Calculated properties

LDA run on ordered Ge0.5Si0.5O2 (P21) finished: cell length a = 4.864 Å, length of lattice vector b = 4.890 Å, c-axis lattice parameter = 6.865 Å
LDA run on Ga4TeSe2S (P3m1) (remark: doubtful: it includes the strain energy of another functional's geometry) finished: formation energy = -0.48 eV atom⁻¹
PBE run on (100) VW surface (Cmmm), 10.8 Å thick finished: electron work function = 4.02 eV
HSE06@PBE run on SnO2, free-standing 2D crystal finished: IP = 9.65 eV
r2SCAN run on WTiO4 (Imm2), (100) surface, 4.0 Å film (remark: doubtful: it includes the strain energy of another functional's geometry) finished: surface energy γ = 0.59 J m-2
PBE run on GeCrTe3, vanadium substituting for chromium in a sheet, 1 of 6 replaced finished: net spin magnetic moment per cell = 17 Bohr magnetons, highest spin magnetic moment among all atomic sites = 2.857 Bohr magnetons
PBEsol run on Rh2Al5 (P63/mmc), neutral rhodium vacancy defect (VRh) (9-fold site), 28 atoms per supercell finished: N(E) within ~0.4 eV of EF = 0.221 states/eV per atom
PET-OMat-S (machine-learned potential) run on CdHgSTe (R3m), (11-20) surface, 6.6 Å film finished: surface energy γ = 0.15 J m-2
PBE0@PBE run on ordered Sn0.5Ge0.5Se (Pmc21) finished: calculated smallest direct gap = 2.073 eV
PBEsol run on (11-20) SnSi4C3Ge2 surface (R3m), 3.5 Å thick finished: IP = 4.69 eV
WC run on GaAs (R-3m), (0001) surface, 20.0 Å film finished: electron work function = 4.27 eV; vs measured: GaAs (F-43m): work function = 4.8 eV
RPBE run on corundum-type In2O3 (R-3c), (0001) surface, 4.9 Å film (remark: doubtful: it includes the strain energy of another functional's geometry) finished: surface energy γ = 1.10 J m-2
PBEsol run on C14 ZrAl2 (P63/mmc) finished: N(E) within ~0.4 eV of EF = 0.380 states/eV per atom
MACE-MPA-0 (machine-learned potential) run on Pb3Sn2S2Te3 (C2) finished: volume = 31.3 Å^3/atom
PET-OMat-S (machine-learned potential) run on ordered AlAs0.25P0.75 (P-43m) finished: incompressibility = 79 GPa
r2SCAN run on MgSc2GeO6 (P21/c), N substituting for O (site 1 of 3), 1 in 24 finished: net spin magnetic moment per cell = 1 Bohr magnetons, highest spin magnetic moment among all atomic sites = 0.609 Bohr magnetons